Calculated properties

PBEsol ΔSCF on r2SCAN+rVV10 geometries predicts that a surface Zn atom (bonded to 3 O; 1.9 Å below the surface's top heavy atom; one of 2 alike) of pristine surface of amorphous InGaZnO4 (remark: its lab check passed, but had no case like this; one small patch, and a learned potential made the glass; its calibration, in a metal, may not carry over) has a core-level Zn 2p3/2 binding energy (from the vacuum level, calibrated to one measured line) of 1027.95 eV.
PBEsol ΔSCF on r2SCAN+rVV10 geometries gives a surface Zn atom (bonded to 3 O, and to S of the adsorbate; 1.3 Å below the adsorbate-free surface's top heavy atom; one of 2 alike) beside the adsorbed product of the step OH* + EtSH → SEt* + H2O on hydroxylated wurtzite ZnO(0001), with 5.6 bridging OH per nm² (coverage 0.92 per nm²) (remark: its lab check passed, but had no case like this; the slab has an unscreened polarization field; the slab's own field lowers the top's lines by roughly 0.2 eV against the substrate's; its calibration, in a metal, may not carry over; the product may have lower forms) a core-level Zn 2p3/2 binding energy (from the vacuum level of the adsorbate-free surface, calibrated to one measured line) of 1024.40 eV.